We ran PET-OMat-S (machine-learned potential) on Cd3SSeTe (Cm) and found that its formation energy is -0.56 eV per atom.

When an isolated sheet of indium sulphide (In2S3) (two layers, turned 180°, S over In) is calculated with HSEsol (remark: doubtful), the ionization potential is 7.41 eV.